Calculated properties

ZrO2 [P42/nmc] (+2% biaxial strain in the (110) plane, other dimensions held) was studied in PET-OMAD-S (machine-learned potential), where its strain energy per atom equals 11.37 meV/atom and its mean in-plane stress σ∥ (positive = tensile) equals 7.702 GPa.
inverse perovskite PbBa3O (-1.6% (001) biaxial strain) was studied in RPBE, where its strain energy per atom equals 3.672 meV/atom and its mean in-plane stress σ∥ (positive = tensile) equals -1.086 GPa.
Within PET-MAD-S 1.6 (machine-learned potential), ZrCo6Ge6 (zirconium cobalt germanide) [P6/mmm] (-1.5% (0001) biaxial strain) is found to have a strain energy per atom of 6.410 meV/atom and a mean in-plane stress σ∥ (positive = tensile) of -5.499 GPa.
ilmenite-type MnCoO3 (-1.6% (0001) biaxial strain) was studied in DFT (PBEsol) (remark: not the ground state; doubtful), where its strain energy per atom equals 5.072 meV/atom.
Within DFT (LDA), CaPbTi2O6 (calcium lead titanium oxide) [Pmm2] ([010] axis strained uniaxially by -2.25%) (remark: doubtful: it includes the strain energy of another functional's geometry) is found to have a strain energy per atom of 1.800 meV/atom.
Within GFN1-xTB (tight binding), InGa2N3 (indium gallium nitride) [P3m1] ([1-100] axis strained uniaxially by +2.4%) is found to have a strain energy per atom of 2.933 meV/atom and a σ (uniaxial, tension positive) of 2.730 GPa.
Within WC, B2 LuAu [Pm-3m] (+1% biaxial strain in the (001) plane) (remark: doubtful) is found to have a strain energy per atom of -1.066 meV/atom.
Within MACE-MPA-0 (machine-learned potential), InGaAlN3 [P3m1] (-1.5% biaxial strain in the (0001) plane) is found to have a strain energy per atom of 6.520 meV/atom and a mean in-plane stress σ∥ (positive = tensile) of -5.673 GPa.
skutterudite Ru4LaP12 (-1.6% (111) biaxial strain) was studied in PET-OMAD-S (machine-learned potential), where its strain energy per atom equals 8.321 meV/atom and its mean in-plane stress σ∥ (positive = tensile) equals -5.665 GPa.
Within MACE-MPA-0 (machine-learned potential), intermetallic WMo [Pmmm] (-4.5% (100) biaxial strain, out-of-plane dimension fixed) is found to have a strain energy per atom of 189.1 meV/atom and a mean in-plane stress σ∥ (positive = tensile) of -47.28 GPa.
Within DFT (PBEsol), LaYAl2O6 (lanthanum yttrium aluminum oxide) [R32] (+2.4% (0001) biaxial strain) is found to have a strain energy per atom of 16.25 meV/atom and a mean in-plane stress σ∥ (positive = tensile) of 10.33 GPa.
lead(II) zirconate (PbZrO3) [Amm2] (+3% (100) biaxial strain, out-of-plane dimension fixed) was studied in DFT (PBEsol), where its strain energy per atom equals 21.30 meV/atom and its mean in-plane stress σ∥ (positive = tensile) equals 7.066 GPa.
SnCs2BrClI4 [I4mm] (-1.5% (001) biaxial strain) was studied in DFT (LDA), where its strain energy per atom equals 1.958 meV/atom and its mean in-plane stress σ∥ (positive = tensile) equals -0.621 GPa.
Within DFT (PBEsol), zinc blende ZnS [F-43m] (-1.5% (110) biaxial strain) is found to have a strain energy per atom of 4.317 meV/atom and a mean in-plane stress σ∥ (positive = tensile) of -2.239 GPa.
Within PET-OMat-S+D3(BJ) (machine-learned potential), HgZnTe2 [R3m] (+2% biaxial strain in the (11-20) plane) is found to have a strain energy per atom of 5.939 meV/atom and a mean in-plane stress σ∥ (positive = tensile) of 1.476 GPa.
Within PET-OMat-S (machine-learned potential), HfTiZr2O8 (hafnium titanium zirconium oxide) [I-42m] (+2.25% (001) biaxial strain) is found to have a strain energy per atom of 16.08 meV/atom and a mean in-plane stress σ∥ (positive = tensile) of 9.887 GPa.